crystal; space group; case; method; remark; result
iPrOH adsorbed on Mo(110), with half a layer of O in threefold hollows (2×1); -; coverage 0.89 × 10¹⁴ cm⁻², molecular state; r²SCAN+rVV10; not checked against measurements; ΔE_ads (negative means binding) -1.21 eV
gas-phase reaction WOI3 → WI3 + O; -; -; RPBE//PBE0-D3(BJ); not checked against measurements; 298 K enthalpy of reaction 691.2 kJ mol⁻¹
splitting of chemisorbed SiHCl2 into adsorbed SiCl2 and a hydrogen adatom on Si-terminated TaSi2(10-12); -; -; rev-vdW-DF2; -; "silicon-hydrogen distance in the activated complex (bond being broken) 2.21 Å; imaginary frequency of the transition state (magnitude, rigid slab) 242 cm-1; net Bader charge of the adsorbate at the transition state -0.61 e; ΔZPE‡ (forward) -0.08 eV"
the bcc Mo(110) / 2 atomic planes of bcc Ta(110) / bcc Mo(110) junction; -; listed from the bottom up, strained by up to 3.1%, close-packed rows parallel; DFT-r2SCAN; an idealized interface; "interlayer spacing at the bottom Mo/Ta interface 2.27 Å; minimum Mo-Ta distance between the bottom Mo layer and the Ta layer 2.78 Å"
Ce-doped t-Hf0.5Zr0.5O2 (P42/nmc, 6.25% Ce on cation sites); -; relaxed lattice parameters and positions (zero stress), one Hf15Zr15Ce2O64 SQS, no configurational averaging; DFT-HSE06; "the same calculation in r2SCAN+rVV10 missed its lab check; functionals disagree widely"; "direction-averaged clamped-strain static permittivity 63.7; smallest principal static relative permittivity, strain-clamped 19.1; intermediate principal static dielectric constant (strain-clamped) 84.4; largest principal static dielectric constant at fixed strain 87.7"
aqueous conversion of [Ce(C10H12N2O8)(H2O)2]⁻ (distorted dodecahedral, doublet, ligand bound by 2 amine N and 4 carboxyl O) to [Ce(C10H12N2O8)(H2O)]⁻ (pentagonal bipyramidal, doublet, ligand bound by 2 amine N and 4 carboxyl O); -; "balanced by liquid water; ligand, in any protonation state: ethylenediaminetetraacetate"; r²SCAN-D4/SMD//B3LYP-D4 with no outer waters; "not checked against measurements; Ce's f orbital was held fixed, which can move it by several kJ/mol"; Gibbs energy change under standard-state conditions at 25 °C 2.1 kJ mol⁻¹
PtAl; P213, cubic; freestanding 1.03-nm-thick (110)-oriented thin film, 18 atomic planes, both surfaces ending in Al 0.65 Å above the adjacent Al/Pt plane as cut, [001] transport direction, at 300 K; RPBE on rescaled r²SCAN geometries; not checked against measurements; "conductance per unit width in the ballistic limit (Fermi energy shifted by -0.2 eV) 5.85 G₀/nm; conductance per unit width in the ballistic limit (Fermi energy shifted by -0.1 eV) 5.46 G₀/nm; conductance per unit width in the ballistic limit (Fermi energy shifted by +0.1 eV) 4.88 G₀/nm; conductance per unit width in the ballistic limit (Fermi energy shifted by +0.2 eV) 4.90 G₀/nm"
wurtzite GaN with Sc on 50% of the cation sites, with the dopants filling adjacent basal planes in turn; -; stress-free, Ga24Sc24N48 cell, uniform polarization reversal through the layered hexagonal structure; DFT-r2SCAN; not checked against measurements; "ferroelectric switching barrier 111.7 meV per formula unit; total energy change on polarization reversal with the dopant configuration frozen 0.0 meV per formula unit"
gas-phase reaction NbI3 → NbI2 + I; -; -; ωB97M-V//PBE0-D3(BJ); not checked against measurements; 298 K enthalpy of reaction 269.2 kJ mol⁻¹
Au atom dissolved interstitially in amorphous Ni50Zr50; -; relaxed from the largest voids, site-averaged; DFT-r2SCAN; "this method missed its lab check; a learned potential made the glass; other atoms move most in some hops; single hops understate the barrier to diffusion"; lowest hopping barrier (single jump) 1.20 eV
splitting of chemisorbed OSiO into adsorbed SiO and an oxygen adatom on Al-terminated θ-CuAl2(001); -; -; rev-vdW-DF2; "this method missed its lab check; the surface itself rearranges"; forward activation barrier from the adsorbed reactant 0.66 eV
amorphous In-Ga-Zn-O (In:Ga:Zn = 4:1:1); -; O atom (bonded to 4 In at 2.05 to 2.25 Å), quenched, defect-free, sample ID 4; HSE06 on r²SCAN geometries; "such values missed their lab check; a learned potential made the glass"; electric quadrupole coupling constant C_Q of the O-17 nucleus -2.15 MHz
clean C(100)-(2×1) surface of diamond, with symmetric dimers, after uptake of 15.8 H atoms/nm²; -; reaction H(g) → H(surface), periodic surface cell, 1.01 nm² in area; rev-vdW-DF2//r²SCAN+rVV10; "r2SCAN+rVV10 missed its lab check on metals; r2SCAN+rVV10's magnetism here may be an artefact"; cumulative average reaction energy up to this coverage, starting from zero -4.31 eV
zinc telluride; F-43m, cubic; glide on (110) with slip vector 1/2[1-10]; PBEsol on r²SCAN geometries; not checked against measurements; unstable stacking fault energy γ_usf with in-plane relaxation also allowed 661 mJ/m²
P21/c Hf0.5Zr0.5O2 with 6.25% of the cations replaced by Si; -; relaxed lattice parameters and positions (zero stress), one Hf15Zr15Si2O64 SQS, no configurational averaging; r²SCAN+rVV10; -; "effective coordination of O atoms 3.1; average first-shell bond length of O 2.076 Å"
gas-phase reaction CH3C(O)CHO → CH3CO + HCO; -; -; ωB97M-V//PBE0-D3(BJ); not checked against measurements; 298 K enthalpy of reaction 301.0 kJ mol⁻¹